DFT results

F on O's site next to interstitial H in HfZrO4 in Pc (polar orthorhombic phase, Hf and Zr in alternate (001) planes, charge -1, spin 1/2, on the O site with 1 Hf and 2 Zr at a mean 2.11 Å, about C1 symmetry, nucleus: Zr with 1 H at 2.04 Å, 6 O at 2.06 to 2.55 Å and 1 F at 2.50 Å, 3.51 Å from the atom with the most spin) was studied in DD-PBE0 on HSE06 geometries (remark: hardly checked against measurements for such a metal; this charge is never the stable one; much of the isotropic part may be the PAW potential's error; the isotropic part is numerically unsure by about 3 MHz; the orbital term is left out, and may be large; the isotropic part lacks core polarization), where its isotropic component of the ⁹¹Zr hyperfine tensor equals 18.9 MHz.

Within DD-PBE0 on HSE06 geometries, interstitial F next to interstitial H in monoclinic ZrO2 in P21/c (charge -1, spin 1/2, about C1 symmetry, nucleus: Zr with 7 O at 2.05 to 2.28 Å, 5.74 Å from the atom with the most spin) (remark: hardly checked against measurements for such a metal; this charge is never the stable one; much of the isotropic part may be the PAW potential's error; the isotropic part is numerically unsure by about 3 MHz; the orbital term is left out, and may be large; the isotropic part lacks core polarization) is found to have an isotropic component of the ⁹¹Zr hyperfine tensor of -6.42 MHz.